Compound & Symmetry & Case & Method & Remark & Result \\
\hline
reactant complex of the gas-phase oxidative addition RhCp + CH3CH2I → Rh(C2H5)CpI & - & 2S+1 = 3 & ωB97X-D3(BJ) & - & carbon–iodine distance for the bond that the reaction cleaves 2.14 angstrom; C-I MBO (bond broken on reaction) 0.99; rhodium–carbon distance for the bond that the reaction forms 3.78 angstrom; bond order (Mayer) of the Rh–C bond formed on going from reactants to products 0.00; rhodium–iodine distance for the bond that the reaction forms 2.59 angstrom; bond order (Mayer) of the Rh–I bond formed on going from reactants to products 0.59 \\
bare Cu(111) & - & ordered monolayer of the carboxylic acid C19H38O2 (R-COOH → RCOO* + ½ H2, R = octadecyl), 3.64 molecules per nm², 1 per cell & rev-vdW-DF2 & - & number of gauche defects in the chains 0 per cell; average number of bonds formed with the substrate 2 per molecule; average length of the bonds between the molecule's oxygen and surface copper 2.00 angstrom \\
amorphous SiBCN (hydrogen content 8 at.%, cell composition Si$_{28}$B$_{24}$N$_{54}$C$_{8}$H$_{10}$) & - & reaction B-C + HF → B-F + H-C of one molecule with one B-C bond, cleavage of one 1.55 Å bond selected for a low-lying TS, attacked B coordinated to 2 N and 1 C, departing C to 3 B and 1 Si at 93°, 99° and 105° relative to the cleaved bond & PBE0-D3(BJ) on r2SCAN+rVV10 geometries & the glass is a bond-switching model; this glass's gap and easiest reactions may be those of defects & calculated E$_{g}$(Γ) before the molecule arrives 4.09 eV; calculated reactant-state energy gap of the cell at the Gamma point (molecule alongside) 4.11 eV; calculated zone-center band gap of the transition-state supercell 4.14 eV; calculated product-state energy gap of the cell at the Gamma point 3.95 eV \\
Al$_{7}$BN$_{8}$ & Cm & zirconium dopant on an aluminum site (ZrAl), alloy with ordered site occupancy, 4b crystallographic site with 4 adjacent nitrogen atoms, 1.90 Å away on average & DD-RSH-CAM & this method missed its lab check on levels & PL FWHM (300 K, hole capture, initial charge 0) 0.71 eV \\